monoclinic PdCuRbSe5 (No. 11) by r2SCAN => formation energy from the elements -0.5 eV/atom
cubic Ga4AsP3 (No. 215) by HSE06 => formation energy from the elements -0.5 eV/atom
TiSn2O4 (P42/mbc) by r2SCAN0 => formation energy from the elements -2.2 eV/atom
cubic RuV2Ge (No. 216) by r2SCAN => formation energy from the elements -0.4 eV/atom
Hg3BeSe4 (P-43m) by r2SCAN+rVV10 => formation energy from the elements -0.4 eV/atom
Ta2BC (Cmcm) by PBEsol => formation energy from the elements -0.7 eV/atom
monoclinic V5CuO12 (No. 5) by r2SCAN+U => formation energy from the elements -2.2 eV/atom
Zr2Ga3 (Fdd2) by r2SCAN+rVV10 => formation energy from the elements -0.7 eV/atom
rhombohedral CsKCl2O8 (No. 166) by r2SCANh => formation energy from the elements -0.7 eV/atom
cubic IrBiSe (No. 198) by r2SCAN+rVV10 => formation energy from the elements -0.3 eV/atom
LuPtAl (P-62m) by r2SCAN => formation energy from the elements -1.2 eV/atom
triclinic MnGeP4O14 (No. 1) by r2SCAN+U => formation energy from the elements -2.3 eV/atom
orthorhombic GaLaTe2 (No. 26) by r2SCAN+rVV10 => formation energy from the elements -1.2 eV/atom
tetragonal AlGaCu2S4 (No. 82) by r2SCAN+rVV10 => formation energy from the elements -0.8 eV/atom
orthorhombic In2Ho (No. 65) by r2SCAN => formation energy from the elements -0.6 eV/atom
Li4Sr2MgGe2N6 (C2/m) by r2SCAN => formation energy from the elements -0.7 eV/atom